Simulation summary

YB$_{6}$ in Pm-3m, neutral point defect V$_{\mathrm{B}}$, in the yttrium-rich limit, using a cell of 28 atoms; r²SCAN (remark: doubtful: it includes the strain energy of another functional's geometry); energy of formation 2.28 eV
BiSbTe3, neutral Te-on-Sb antisite in a sheet, 20-atom cell, from the pure elements; GGA-PBEsol (remark: doubtful: it includes the strain energy of another functional's geometry); energy of formation 0.94 eV
LaRbS2 in R-3m, neutral vacancy on the rubidium sublattice (V_{Rb}), 28-atom cell, from the pure elements; GGA-PBEsol; energy of formation 3.67 eV
pyrite-type PtP$_{2}$ in Pa-3, neutral point defect V$_{\mathrm{P}}$, in the platinum-rich limit, using a cell of 24 atoms; GGA-PBEsol; energy of formation 2.65 eV
half-Heusler YAuSn in F-43m, neutral Sn-on-Au antisite, 24-atom cell, from the pure elements; WC (remark: doubtful: it includes the strain energy of another functional's geometry); energy of formation 2.74 eV
Bi$_{2}$Sb$_{2}$Se$_{3}$Te$_{3}$ in P1, neutral point defect V$_{\mathrm{Se}}$ (next to 2 Bi and 4 Sb), 30 atoms per supercell, pure elements as reference; RPBE+D3 (remark: doubtful: it includes the strain energy of another functional's geometry); energy of formation 1.73 eV
BaSrCd$_{4}$P$_{4}$ in C2/m, neutral point defect Ba$_{\mathrm{i}}$, 30 atoms per supercell, pure elements as reference; r2SCAN+D4 (remark: doubtful: it includes the strain energy of another functional's geometry); energy of formation 1.27 eV
In$_{3}$GaAl$_{2}$N$_{6}$ in P3m1, neutral point defect Al$_{\mathrm{In}}$ (site 3 of 3), 36 atoms per supercell, pure elements as reference; GGA-PBEsol; energy of formation -3.32 eV
WMoSe$_{2}$Te$_{2}$ in P-6m2, neutral point defect W$_{\mathrm{Mo}}$, 24 atoms per supercell, pure elements as reference; rev-vdW-DF2; energy of formation 0.61 eV
CsCl-type CsH, neutral point defect Cs$_{\mathrm{i}}$, in the cesium-rich limit, using a cell of 32 atoms; AM05 (remark: doubtful: it includes the strain energy of another functional's geometry); energy of formation 3.20 eV
HfZr$_{2}$TiO$_{8}$ in I-4, neutral point defect Ti$_{\mathrm{i}}$, 24 atoms per supercell, pure elements as reference; r²SCAN; energy of formation 1.60 eV
HfWO$_{5}$ in Pmma, neutral point defect V$_{\mathrm{O}}$ (site 4 of 4), 28 atoms per supercell, pure elements as reference; GGA-PBE; energy of formation 4.93 eV